| crystal | symmetry | case | functional | principal ¹⁷O hyperfine value (smallest in size) [MHz] | principal ¹⁷O hyperfine value (middle in size) [MHz] | principal ¹⁷O hyperfine value (largest in size) [MHz] | core-polarization part of the isotropic ¹⁷O hyperfine coupling [MHz] |
|---|---|---|---|---|---|---|---|
| monoclinic HfO$_2$ | No. 14 | $\mathrm{La_{Hf}}$-$\mathrm{Li_{i}}$, charge +2, spin 1, about C1 symmetry, nucleus: O with 2 Hf at 2.05 to 2.10 Å, 1 O at 2.10 Å and 1 La at 2.35 Å, 3.31 Å from the atom with the most spin | HSE06 | 10.8 | 11.6 | -108 | 34.1 |